Calculated properties

* ZrCu (space group P21/m): r2SCAN intensity reflection coefficient at 450 nm 43 %, intensity reflection coefficient at 550 nm 56 %, intensity reflection coefficient at 633 nm 60 %, intensity reflection coefficient at 650 nm 61 %
* NaCl-type ThSb: r²SCAN+rVV10 DOS(E_F) 0.73 per eV per atom
* Mg2Cd2Te3Se (space group C2): r2SCAN electronic band gap at the r2SCAN level without SOC 2.02 eV
* NiCuSn4 (space group P4/mmm): r2SCAN DOS(E_F) 0.36 per eV per atom
* MgGa2I8 (space group C2/m): r²SCAN+rVV10 heat of formation -0.72 eV atom⁻¹
* C18H16N2O (space group P-1): HSE06 calculated bandgap 2.85 eV
* NaGdPdO3 (space group C2/m): r2SCAN net spin moment 0.00 μ_B/atom
* CsSi(P2O7)F (space group P21): r2SCAN valence-band hole effective mass at an angle of 2° to a 2.9 m0, hole effective mass along b 28 m0
* Lu5Re2O12 (space group C2/m): r²SCAN shifted to the HSE06 gap long-wavelength limit of the optical refractive index n_∞ 2.91, high-frequency dielectric constant ε_∞ 8.45, RI at 589 nm 2.95, birefringence Δn at long wavelengths 1.635, Δn at 589 nm 1.810, direct absorption edge (α = 1 μm⁻¹) 0.62 eV
* Na2Mg2WO6 (space group C2/m): r2SCAN calculated minimum direct band gap 3.75 eV, calculated energy gap including spin-orbit interaction 3.64 eV
* ZnScInS4 (space group Imma): r2SCAN electron effective mass for density of states calculations 0.51 m0, N_c at 300 K 9.2e+18 per cm³, energy separation to the next conduction band 0.16 eV, effective mass of holes 0.74 m0, m_h* (DOS) 1.5 m0, effective density of states for holes at T = 300 K 4.7e+19 per cm³
* Ti2AgGa3 (space group Imm2): r2SCAN plasma frequency ω_p 2.21 eV, Fermi velocity v_F (rms) 2.96 ×10⁵ m/s, bulk resistivity × electron mean free path 32.5 ×10⁻¹⁶ Ω m², smallest principal plasma frequency 1.71 eV, ħω_p (max) 2.90 eV, best-axis ρλ 19.2 ×10⁻¹⁶ Ω m²
* Y2Al2Sn (space group P4/mbm): r2SCAN electric field gradient (EFG) V_zz at tin nuclei -8.83 ×10²¹ V/m², η_Q(Sn) 0.00
* Bi2PdO4 (space group I4cm): r2SCAN heat of formation -1.02 eV atom⁻¹
* CaRh4B4 (space group P42/n): r2SCAN mean Ca Bader volume 12.8 Å³, mean Rh Bader volume 16.1 Å³, mean B Bader volume 8.5 Å³
* Ca6Pt5Au (space group Immm): r2SCAN plasma frequency ω_p 4.29 eV, Fermi velocity v_F (rms) 9.68 ×10⁵ m/s, bulk resistivity × electron mean free path 26.9 ×10⁻¹⁶ Ω m², smallest principal plasma frequency 4.23 eV, ħω_p (max) 4.32 eV, best-axis ρλ 25.9 ×10⁻¹⁶ Ω m²
* YRuSi3 (space group I4mm): r2SCAN mean Y Bader volume 15.0 Å³, mean Ru Bader volume 22.1 Å³, mean Si Bader volume 15.9 Å³
* TlPb8O4Br9 (space group P4/n): r²SCAN+rVV10 shifted to the HSE06 gap long-wavelength limit of the optical refractive index n_∞ 2.25, high-frequency dielectric constant ε_∞ 5.05, RI at 589 nm 2.36, birefringence Δn at long wavelengths 0.026, Δn at 589 nm 0.033, reciprocal dispersive power 16
* Li2CaGeO4 (space group I-42m): HSE06 calculated bandgap 6.18 eV
* Ta4FeC2 (space group Cmcm): r2SCAN electric field gradient (EFG) V_zz at iron nuclei -3.65 ×10²¹ V/m², η_Q(Fe) 0.85, electric field gradient (EFG) V_zz at carbon nuclei -0.40 ×10²¹ V/m², η_Q(C) 0.29
* BaZrGe2O7 (space group C2): r2SCAN K_0 110 GPa
* BiSc4Te3 (space group I4/mmm): r²SCAN+rVV10 unscreened Drude plasma energy 4.17 eV, minimum principal-axis bare plasma energy ħω_p,min 3.40 eV, lowest plasmon excitation energy 16.75 eV, total solar absorptance of an opaque surface 57 %, daylight transmittance of a 10 nm film 52 %, hyperbolic spectral bandwidth Δ(ħω) 0.00 eV
* Rb2CuAmCl6 (space group C2/m): r²SCAN+rVV10 heat of formation -2.01 eV atom⁻¹
* Ba2Zn(BO3)2 (space group C2/m): r²SCAN shifted to the HSE06 gap direct absorption edge (α = 1 μm⁻¹) 6.34 eV, calculated onset energy in excess of the band gap E_g 0.63 eV, direct absorption edge (α = 10 μm⁻¹) 7.42 eV, α at 589 nm (direct transitions only) 0.00 per μm, theoretical maximum power conversion efficiency of a 0.5 μm thick solar cell from direct absorption 0.0 %